Simulation summary

DFT-PBEsol predicts that Sc6Y3GaN10 (Amm2) (remark: doubtful: the cell and its end members may not have kept one structure) has an enthalpy of mixing ΔH$_{mix}$ from the I4/mmm end members Sc$_{3}$Ga$_{2}$N$_{5}$ and Sc$_{3}$Y$_{2}$N$_{5}$ of 35.2 meV/atom.